FeRuPtGa [F4̄3m, no. 216] by DFT-r2SCAN (remark: metallic, and in good metals electrons carry most of the heat) -> ratio of bulk modulus to shear modulus 3.18, longitudinal wave velocity 4.96 km/s, v_t 2.33 km/s, average speed of sound 2.63 km/s, Debye temp. 326 K, glass limit of κ_lat 0.93 W m⁻¹ K⁻¹
Rb₄CdCl₆ [R3̄c, no. 167] by DFT-HSE06 -> calculated smallest direct band-gap energy E_g,dir 5.53 eV, calculated band gap with SOC 5.45 eV
Mg2Rh4AlSi [P4/mmm] by DFT-r2SCAN -> imaginary part of the dielectric constant due to interband transitions at 3 eV 9.5, imaginary part of the dielectric constant due to interband transitions at 5 eV 5.2
YPdCuGa₂ [I4̄m2, no. 119] by DFT-r2SCAN -> enthalpy of formation -0.6 eV atom⁻¹